Simulation summary

With DD-PBE0 on HSE06 geometries, we obtain for the F-Li pair (F_{O}–Li_{Ga}) in β-gallium oxide (C2/m) (charge +1, spin 1, on the Ga site with 4 O at a mean 1.84 Å and the O site with 3 Ga at a mean 1.91 Å, about Cs symmetry, nucleus: Ga with 4 O at 1.82 to 1.89 Å, 1.89 Å from the atom with the most spin, mean of 2 alike) (remark: the sign means little, as η is near 1) a CQ(⁶⁹Ga) of 24.1 MHz. Calculations on nitrogen in place of oxygen plus added hydrogen close to where amorphous Al2O3 meets the (001) surface of bixbyite-phase In2O3 (site in bixbyite In2O3, depth 7.2 Å, origin at interface 1) with HSE06 (remark: one site in one model; the passivant doesn't stay bonded at the defect; a nearby site is lower; a lower state of another sort isn't counted; includes a wider rearrangement of the stack; an unsure charge correction; its depth differs with its charge; this method missed its lab check) yield an ε(+6/+5) above EV of bixbyite In2O3 of 0.67 eV. Calculations on the ligand transfer O* + SOF2 → O-SOF* + F*, which hands F to a top Hf atom (originally bonded to 6 O) on pristine monoclinic HfO2(-111) (in-plane supercell area: 1.31 nm2) with r2SCAN+rVV10 yield a change in zero-point energy from the adsorbed state to the transition state of -0.01 eV, a zero-point energy correction to the transition-state energy, relative to the separated reactants of 0.02 eV, a zero-point energy contribution to the adsorption energy prior to reaction of 0.03 eV and a zero-point energy correction to the reaction energy, from separated reactants to product of 0.06 eV. With r²SCAN, we obtain for oxygen on the phosphorus sublattice at the P-core 90° Shockley partial dislocation in indium phosphide (F-43m) (Burgers vector 1/6⟨112⟩, line along ⟨110⟩, glide plane (111), core structure: glide set, with the double-period reconstruction, one defect per 16.7 Å of line) a nearest-neighbour distance of O in the bulk, charge state +1 of 2.35 angstrom and a Löwdin charge of O in the bulk, charge state +1 of -0.72 e. With a mean-field microkinetic model on r2SCAN+rVV10//rev-vdW-DF2 (worse than guessing on published processes), we obtain for thermal ALD of Co on Co(0001) from Co(tmeda)Cl2, then chd (doses: 10 Pa for 2 s then 100 Pa for 10 s, with 5 s purges, chd: 1,3-cyclohexadiene, tmeda: tetramethylethylenediamine) (remark: this model missed its lab check; the model has no sink for the precursor's carbon, so any that stays limits growth; saturation is unsure, as dense layers rebuild the surface; no growth of Co, with solid C favoured; that may be false, as this functional puts deposition too far uphill) a net Co atom uptake per ALD cycle at 100 °C of 0.00 atoms/nm² and a net Co atom uptake per ALD cycle at 200 °C of 0.00 atoms/nm². With LDA on r2SCAN+rVV10 geometries, we obtain for a shorted metal-ferroelectric-metal structure of Pca2_1 ZrO2(001) with W(110) as top and bottom electrodes (8 cation planes thick, bcc W strained to fit the film, abrupt single-domain model, polarization counted from cubic fluorite, with 1/2 O added for each outermost cation at its top interface, polarized toward the top interface) (remark: not checked against measurements; includes any change in the interface's reconstruction) an uncorrected ΔEox (stoichiometric → oxidised interface, vs. O2 at 0 K) of -4.52 eV per O added. With r²SCAN, we obtain for an In atom (bonded to 6 O at 2.12 to 2.31 Å) in non-crystalline In–Ga–Zn oxide with [In]:[Ga]:[Zn] = 3:2:1 (defect-free quenched configuration #5) (remark: such values missed their lab check, which had only other elements; a learned potential made the glass) a QCC C_Q for In-115 of -153 MHz and a quadrupole asymmetry parameter η of 0.20. With DD-RSH-CAM + a hydrogenic model with r2SCAN's band mass, we obtain for Si incorporated on the Bi sublattice (Si_{Bi}) in rhombohedral bismuth selenide (remark: spin-orbit coupling matters here, and is left out; this method missed its lab check) a (0/+) level relative to the valence band maximum of 0.75 eV and a (0/+) level's depth below the conduction band minimum of 0.00 eV. With PBEsol on HSE06 geometries, we obtain for the Y-Y pair (Y_{La}–Y_{La}) in hexagonal lanthanum oxide (P-3m1) (q = +1, S = 1/2, approximate Cs symmetry) a total lanthanum spin population of 0.01 electrons, a total oxygen spin population of 1.01 electrons and a total yttrium spin population of -0.02 electrons. Calculations on Au incorporated on the Al sublattice (Au_{Al}) in YAG (YAG) (Wyckoff 24d, CN = 4 (O), d_avg = 1.77 Å) with r²SCAN yield a nearest-neighbor Au-O distance (charge state +3) of 1.91 angstrom, an off-centre displacement of the Au atom at charge +3 of 0.58 angstrom, a nearest-neighbor Au-O distance (charge state +2) of 1.90 angstrom, an off-centre displacement of the Au atom at charge +2 of 0.65 angstrom, a nearest-neighbor Au-O distance (charge state +1) of 1.92 angstrom and an off-centre displacement of the Au atom at charge +1 of 0.69 angstrom. Calculations on the gas-phase dissociative electron attachment e⁻ + La(NMe2)2(OH) → La(NMe2)(OH) + NMe2⁻ with PBE0-D3(BJ)//ωB97X-D3(BJ) (remark: not checked against measurements) yield a thermochemical threshold at 0 K of 2.80 eV. Calculations on the Mg-S pair (Mg_{Si}–S_{O}) in α-quartz silica (P3221) (charge +1, spin 1/2, about C1 symmetry, nucleus: S with 1 O at 1.59 Å and 1 Si at 2.32 Å, part of the defect and with the most spin) with HSE06 (remark: this charge is never the stable one) yield an e²Qq/h of ³³S of -36.5 MHz, a η of 0.82, an integrated spin magnetization in the atom's Voronoi volume of 0.676 electrons, a local s-channel spin population (PAW-sphere projection) of 0.021 electrons, a p contribution to the site's PAW-sphere spin magnetisation of 0.444 electrons and a Nd↑ − Nd↓ in the atom's PAW sphere of 0.007 electrons. Calculations on a Ga atom (bonded to 4 O; 3.70 Å from the defect) at interstitial H (charge -1; as a hydroxyl; nearest metals Ga at 2.4 Å, Ga at 2.5 Å, Ga at 2.6 Å, Ga at 2.6 Å and Ga at 2.9 Å) in a-Ga-Zn-O (cation ratio Ga:Zn = 5:1) with LAK on r2SCAN geometries (remark: such values missed their lab check; a learned potential made the glass; metals trap two of the electrons; includes a lasting rearrangement of the glass) yield a C_Q(⁷¹Ga) of 22.1 MHz. With rev-vdW-DF2, we obtain for MoH2Cp2 adsorbed on Mo(110) precovered with 11.4 NH per nm² (periodic surface cell of 1.75 square nanometres) (remark: this method missed its lab check on clean surfaces; it may split as it lands; an adsorbate's ring lies on the surface, and has nearly left its metal; an adsorbed state may be short-lived; it binds differently on the clean surface) a coverage-induced change in adsorption energy from the clean surface (positive if weaker) of 3.83 eV. With TASK on r2SCAN+rVV10 geometries, we obtain for 2H-MoS2:Tc (P63/mmc, [Tc] = 7.7×10²⁰ cm⁻³, 4.17% of Mo sites) (bulk, supercell with neutral dopants, fixed undoped r2SCAN+rVV10 lattice, Wyckoff site symmetry mm2, spin-orbit coupling omitted) (remark: not checked against measurements; another form is close in energy, and other methods may prefer it) a Tc contribution to the conduction band minimum of 2.5 % and a minority-minus-majority spin splitting of the conduction band minimum (CBM) of 0.003 eV. With DD-PBE0 + transition-state theory with r2SCAN prefactors, we obtain for low-density a-InGaZnO4 (5.53 g/cm³) with interstitial O (mean across sites) (remark: a learned potential made the glass; not checked against measurements; it may sooner change its charge at most sites; a lower hop is often missed) a lg of the lowest-barrier O-O bond exchange rate to another O pair in s⁻¹, charge 0, at 100 °C of -8.9, a lg of the lowest-barrier O-O bond exchange rate to another O pair in s⁻¹, charge 0, at 250 °C of -2.6 and a lg of the lowest-barrier O-O bond exchange rate to another O pair in s⁻¹, charge 0, at 400 °C of 0.9. Calculations on a Ga atom (bonded to 4 O; 3.31 Å from the defect) at an O vacancy holding one H (charge -1; as H on metal; the missing O was bonded to 2 In and 2 Zn; nearest metals Zn at 1.7 Å, Zn at 1.9 Å, In at 2.4 Å, Zn at 2.5 Å and Ga at 3.2 Å) in amorphous In-Ga-Zn oxide (In:Ga:Zn = 3:1:1) with HSE06 on r2SCAN geometries (remark: such values missed their lab check; a learned potential made the glass; it may ionize in a larger cell; metals trap two of the electrons, and in HSE06 such forms are almost never as stable as charge +1; includes a lasting rearrangement of the glass) yield a C_Q(⁷¹Ga) of 17.0 MHz. With r²SCAN, we obtain for Mo incorporated on the Al sublattice (Mo_{Al}) in corundum (alumina) (net spin moment: 2 μB for charge +1, 3 μB for charge 0) a ΔQ in the one-dimensional configuration coordinate diagram (+1/0) of 0.89 amu^½ Å and a maximum atomic displacement between charge states +1 and 0 of 0.07 angstrom. Calculations on the reaction Ir(C2H4)2(Cp)* → Ir(C2H4)2* + (Cp)* on Ir(100) with optB88-vdW//rev-vdW-DF2 (remark: this method puts whole depositions too far uphill; a bond is so stretched that an adsorbate may be little more than its pieces) yield a reaction energy with each species adsorbed separately of -4.04 eV. With LC-ωPBE-D3(BJ)/SMD//B3LYP-D4, we obtain for aqueous hydrolysis of the Si-O bond of SiF2-O in the ring SiF2O(SiH2O)2 (a cluster model of strained SiO2), assisted by H3PO4 (3 added explicit waters, c(etchant) = 1 mol/L, along the associative path) (remark: this method missed its lab check) a relative free energy at 25 °C of the adduct formed as the second intermediate, with the sum of the isolated reactants set to zero of 27.0 kJ/mol and a TS3 free energy vs. free reactants (H transfer with Si-O bond rupture, 25 °C) of 27.4 kJ/mol. With LAK with a full core hole on r2SCAN geometries, we obtain for an O atom (of a hydroxyl; neighbours Zn at 1.99 Å (which has 5 O), Zn at 2.03 Å (4 O), Zn at 2.15 Å (5 O); H at 0.967 Å; 0.97 Å from the defect) at interstitial H (charge +1; as a hydroxyl; nearest metals Zn at 2.2 Å, Zn at 2.3 Å, Zn at 2.5 Å, Zn at 2.8 Å and Zn at 2.9 Å) in amorphous In-Zn oxide (In:Zn = 1:5) (1 eV broadening, energy scale calibrated to ZnO's measured peak) (remark: such values missed their lab check; a learned potential made the glass) an O K-edge absorption onset at a cross section of 0.25 Mb of 531.99 eV, an O K-edge XAS centroid (528–548 eV) of 539.39 eV, an energy position of peak 1 of 5 in the O K-edge X-ray absorption near-edge structure of 532.8 eV, an O K-edge photoabsorption peak location (no. 2 of 5) of 536.2 eV, an O K-edge absorption peak energy (3rd of 5 peaks) of 538.7 eV and an O K-edge XAS peak position (4th of 5 peaks) of 542.3 eV. With r2SCAN with HSE06 band edges, we obtain for Bi incorporated on the Li sublattice (Bi_{Li}) in ferroelectric lithium niobate (remark: an unsure finite-size correction) a zero-phonon transition energy for electron capture by the q = +4 defect of 2.97 eV, a relaxation energy for electron capture in charge state +4 of 1.11 eV, an average phonon energy for electron capture in charge state +4 of 70 meV, a lower-bound Huang-Rhys factor for capture of an electron by the defect with charge +4 of 15.9, a classical barrier height Eb for radiationless electron capture at defect charge +4 of 0.78 eV and a PL band width W(300 K) for electron capture by the +4 state of 0.70 eV. Calculations on a Zn atom (bonded to 4 O; 3.03 Å from the defect) at interstitial H (charge -1; as H on metal; nearest metals Zn at 1.7 Å, In at 1.8 Å, Zn at 2.7 Å, Zn at 2.8 Å and Zn at 3.0 Å) in non-crystalline In–Ga–Zn oxide with [In]:[Ga]:[Zn] = 2:1:3 with r²SCAN (remark: not checked against measurements; a learned potential made the glass; usually not the lowest form at this charge; includes a lasting rearrangement of the glass; without the cell's charged background, about 0.2 eV higher per unit of positive charge; with the core hole its sign may differ) yield an initial-state Zn 1s binding energy relative to the average for zinc in the defect-free film of -0.44 eV and an initial-state Zn 1s core-level binding energy shift relative to the same atom in the defect-free structure of -0.17 eV. With r²SCAN, we obtain for Y-doped tetragonal (P42/nmc) HfO2 with Y on 12.5% of cation sites and compensating vacancies on 3.12% of O sites (film constrained in plane to the (001) net of the polar phase, biaxially strained by -2%, own lowest-energy orientation, alloy modeled by one Hf28Y4O62 SQS) (remark: the same calculation in r2SCAN+rVV10 missed its lab check; the tetragonal cell is distorted, and is tetragonal only on average) a direction-averaged clamped-strain static permittivity of 31.0, a mechanically clamped static dielectric constant in the film's thickness direction, with the fourfold axis in that direction of 25.3, an ε_min^S (static, smallest principal value) of 24.9, an intermediate principal static κ at fixed strain of 28.9 and a highest principal component of the static clamped-strain permittivity of 39.3. With ωB97M-V/SMD//B3LYP-D4 with no outer waters, we obtain for [NbO(H3SiO4)2(OH)(H2O)2] in water (distorted octahedral, singlet, ligand bound by 2 O, protonated at O ×6; ligand, in any protonation state: silicate) a lowest Wiberg bond order from Nb to the ligand's O of 0.70, a highest Nb–O Wiberg bond index to the ligand of 0.78, a WBI(Nb–O_oxo) of 1.83, a Wiberg bond order of the Nb–hydroxide bond of 0.73, a smallest Nb–O(water) Wiberg bond index (WBI) of 0.15 and a max. WBI(Nb–OH2) of 0.30. Calculations on Ge–Ge bond breaking in Ge(GeH3)3–GeH3 by F⁻ accompanied by NH4⁺ in aqueous medium, a molecular model of germanium (3 additional explicit water molecules, 1 M preassociated etchant, direct pathway without adduct formation) with PBE0-D3(BJ)/SMD//B3LYP-D4 (remark: this method missed its lab check; ωB97M-V's barriers for Ge and SiGe are far above those from measured etch rates) yield a ΔG‡ at 25 °C (maximum rise in G from the reactants or any prior minimum) of 171.1 kJ/mol and a log10(k_Eyring/s⁻¹) per bond at 25 °C with 1 mol/L pre-associated etchant of -17.2. With HSE06 on r2SCAN geometries, we obtain for an In atom (bonded to 6 O at 2.09 to 2.56 Å) in non-crystalline In–Ga–Zn oxide with [In]:[Ga]:[Zn] = 10:1:1 (defect-free quenched configuration #7) (remark: such values missed their lab check, which had only other elements; a learned potential made the glass) a QCC C_Q for In-115 of 189 MHz. With HSE06 on r2SCAN+rVV10 geometries, we obtain for wurtzite AlN co-doped with B (12.5% of cation sites) and Gd (12.5% of cation sites) (fully relaxed, one Al36B6Gd6N48 SQS, lowest unconstrained polarization switching pathway found for 48 f.u.) (remark: 4f levels left out) a calculated energy band gap (at the transition state) of 3.55 eV. With B3LYP-D4/C-PCM, we obtain for the first transition state in the aqueous cleavage of the Si-H bond of SiH(GeH3)2-H (a cluster model of SiGe) by HF2⁻ with NH4⁺ (3 further explicit waters, etchant at 1 mol/L, its parts already together, associative path; at this point: Si-F forms and 2 H transfers) a Si–H_LG distance (LG: leaving group) of 1.480 angstrom, an imaginary frequency (absolute value) of 144 cm^-1, a forming Si–F bond distance of 2.147 angstrom and an attack angle relative to the bond to the leaving group of 81 °. Calculations on gaseous YCl3(thf) (name: trichloro(tetrahydrofuran)yttrium) with binary-encounter-Bethe (BEB) theory on G0W0 levels//ωB97X-D3(BJ) (remark: not checked against measurements) yield a total electron-impact ionization cross section Q_ion(100 eV) of 25.8 Å², a total electron-impact ionization cross section Q_ion(200 eV) of 20.2 Å², a total electron-impact ionization cross section Q_ion(500 eV) of 11.8 Å² and a total electron-impact ionization cross section Q_ion(1000 eV) of 7.10 Å². With PBEsol on r2SCAN geometries, we obtain for Zn incorporated on the C sublattice (Zn_{C}) in tantalum hemicarbide (P-3m1) (remark: not checked against measurements) a Zn impurity formation energy, referenced to bulk Zn and diamond of 6.07 eV. With ωB97M-V//ωB97X-D3(BJ), we obtain for the gas-phase dissociation Mo(CO)5(py)⁻ → Mo(CO)5⁻ + pyridine (py: pyridine) (remark: not checked against measurements) a dissociation energy at 0 K of 0.25 eV.